| formula | system | functional | remark | smallest bond length d(Mo–Mo) [Å] | longest Mo-Mo bond distance [Å] | Mo(surface)-Cl(adsorbate) bond distance [Å] | Mo(surface)-In(adsorbate) bond distance [Å] |
|---|---|---|---|---|---|---|---|
| clean Mo(110) | surface Mo atom (bonded to 10 Mo, and to Cl and In of the adsorbate; 0.1 Å above the adsorbate-free surface's top heavy atom) beside reacted InCl3 (split into In (on Mo) and 3 × Cl (on Mo)), at a coverage of 0.89/nm² | r²SCAN+rVV10 | other products may be lower | 2.64 | 3.21 | 2.51 | 3.15 |